Calculated properties

compound; space group; case; theory; result
K2TaNbO6; Amm2; +1.5% biaxial strain in the (001) plane; PET-MAD-S 1.6 (machine-learned potential); "energy relative to the unstrained cell 5.988 meV/atom; mean in-plane stress, positive in tension 4.907 GPa"
MoTiN2; P-6m2; fixed HfMoN2 cell; PBE; "density of states within about 0.2 eV of the Fermi level 0.702 states/eV per atom; mean Fermi velocity 2.251 10⁵ m/s; Drude plasma energy (mean over directions) 3.339 eV; Drude plasma energy (in the basal plane) 3.515 eV; Drude plasma energy (along c) 2.956 eV; resistivity times mean free path, ρλ (mean over directions) 10.35 10⁻¹⁶ Ω m²"
Al2Ga3InN6; P-4m2; (001) in-plane biaxial strain of +3%; HSE06@PBE; theoretical smallest direct gap 2.426 eV
Ni2W; I4/mmm; -; PET-OMat-S (machine-learned potential); volume 12.5 Å³/atom
Cr5Ti3Li4O16; Cm; -; PBE+U; "lattice constant a 10.20 Å; lattice constant b 5.911 Å; lattice constant c 9.553 Å; β of the conventional cell 90.20 °"
HfZrTi2O8; Pmmm; -; r2SCAN+rVV10; energy of formation -3.51 eV/atom
Ta3Si3C5; Cm; +3% biaxial strain in the (001) plane; PBEsol; volume 10.9 Å³/atom
ScCu2; I4/mmm; at 10 GPa; RPBE; volume 14.4 Å³/atom